First-principles data

With r2SCAN meta-GGA, we obtain for ScGaAlInO6 (space group R3) a c44 of 90.72 GPa, a frequency of the highest optical mode at Γ in the computed cell of 684.4 cm⁻¹, a Voigt-Reuss-Hill Poisson ratio ν_VRH of 0.299, an aggregate compressional wave velocity VP of 7.806 km/s, an isotropic aggregate VS of 4.182 km/s and a Debye temperature (elastic) of 633.5 K.
With PET-OMat-S (machine-learned potential), we obtain for rhombohedral RuPd2Bi3 (space group No. 167) a c44 of 43.66 GPa, a frequency of the highest optical mode at Γ in the computed cell of 176.3 cm⁻¹, a Voigt-Reuss-Hill Poisson ratio ν_VRH of 0.345, an aggregate compressional wave velocity VP of 3.394 km/s, an isotropic aggregate VS of 1.652 km/s and a Debye temperature (elastic) of 196.0 K.
Calculations on FeCoSi4 (space group R-3m) with MACE-MPA-0 (machine-learned potential) yield a c44 of 42.13 GPa, a Voigt-Reuss-Hill Poisson ratio ν_VRH of 0.384, an aggregate compressional wave velocity VP of 6.705 km/s, an isotropic aggregate VS of 2.908 km/s and a Debye temperature (elastic) of 415.9 K.
Calculations on InAlS3 (space group R-3) with SevenNet-0 (machine-learned potential) yield a c44 of 9.96 GPa, a Voigt-Reuss-Hill Poisson ratio ν_VRH of 0.393, an aggregate compressional wave velocity VP of 4.876 km/s, an isotropic aggregate VS of 2.045 km/s and a Debye temperature (elastic) of 253.3 K.
With PET-OMAD-S (machine-learned potential), we obtain for trigonal MgSn2Br6 (space group No. 162) a c44 of 18.57 GPa, a Voigt-Reuss-Hill Poisson ratio ν_VRH of 0.346, an aggregate compressional wave velocity VP of 3.239 km/s, an isotropic aggregate VS of 1.570 km/s and a Debye temperature (elastic) of 167.9 K.
With PET-OMat-S (machine-learned potential), we obtain for tetragonal MnFe2Co (space group No. 99) a c44 of 115.1 GPa, a Voigt-Reuss-Hill Poisson ratio ν_VRH of 0.221, an aggregate compressional wave velocity VP of 5.534 km/s, an isotropic aggregate VS of 3.313 km/s and a Debye temperature (elastic) of 485.2 K.
Calculations on Ga3SbS4 (space group I4/mmm) with MACE-MPA-0 (machine-learned potential) yield a c44 of 14.93 GPa.
With MACE-MPA-0 (machine-learned potential), we obtain for trigonal Cd2Hg2TeSe3 (space group No. 156) a c44 of 11.58 GPa, a frequency of the highest optical mode at Γ in the computed cell of 158.8 cm⁻¹ and an energy relative to the composition-weighted average of CdHgTe2 and CdHgSe2 in their P3m1 forms of 5.958 meV per atom.